Computed values

We ran PBEsol on Mn incorporated on the Nb sublattice (Mn_Nb) (4-fold site) in pentaniobium trisilicide (space group #69) (site fraction 1/20) and found that its unit-cell edge length a is 9.175 angstrom, its lattice parameter b is 9.183 angstrom, its cell length c is 11.86 angstrom, its mean distance between the dopant and its 4 nearest neighbours is 2.454 angstrom and its relative change in volume per atom is -1.306 %.

We ran HSE06 on the (010) facet of Ba5Bi2O2 (space group #12) (thickness t = 11.1 Å) and found that its surface energy per unit area is 0.42 J m-2.

We ran BEEF-vdW on a neutral Mo-on-Al antisite in Ti3MoAl2 (space group P-3m1) (54-atom cell, from the pure elements) (remark: doubtful: it includes the strain energy of another functional's geometry) and found that its defect formation enthalpy ΔHf is 0.41 eV.

When a neutral La-on-Sc antisite in La2ScZrAs4 (space group P2/m) (32-atom cell) is calculated with r2SCAN, the mean radial displacement of the defect's first coordination shell (positive outward) is 0.140 angstrom and the greatest distance moved by any host atom is 0.151 angstrom.

We ran PBEsol on Er incorporated on the Sr sublattice (Er_Sr) in cubic perovskite strontium metasilicate (dopant: Er, 25%) and found that its unit-cell edge length a is 3.658 angstrom, its mean distance between the dopant and its 12 nearest neighbours is 2.561 angstrom and its relative change in volume per atom is 0.534 %.

We ran r2SCAN on Ni incorporated on the Pd sublattice (Ni_Pd) (site 2 of 3) in Hf3Pd5 (space group #123) (site fraction 1/20) and found that its electronic DOS in a window of about ±0.4 eV centered on the Fermi energy is 0.495 states/eV per atom.

When rock-salt indium(III) arsenide (space group #225) is calculated with r2SCAN (remark: doubtful), the electronic DOS in a window of about ±0.4 eV centered on the Fermi energy is 0.416 states/eV per atom.

When La incorporated on the Ba sublattice (La_Ba) (9-fold site) in Ba3MnO6Sb2 (space group #147) (site fraction 1/9) is calculated with PBEsol, the electronic DOS in a window of about ±0.4 eV centered on the Fermi energy is 0.191 states/eV per atom, the near-EF spin polarization is 26.64 %, the net spin magnetisation per cell is 13.23 Bohr magnetons and the largest local magnetic moment (spin contribution) is 3.779 Bohr magnetons.